First-principles data

Q: What does r2SCAN+rVV10 give for the reaction GeH4(g) → GeH3* + H* (dissociative adsorption) at neighbouring atoms of two dimers in one row (bare Ge and bare Ge) on clean Ge(001)-2×1 (2.56 nm² cell)?
A: The interatomic distance of the newly created Ge-Ge bond in the reaction product is 2.42 Å and the d(H-Ge) of the new bond, product is 1.55 Å.